{"compound": "tetragonal SrEuTi2O5", "space_group": "P4/mmm, No. 123", "method": "DFT-r2SCAN", "cell volume per atom [A^3/atom]": 12.8}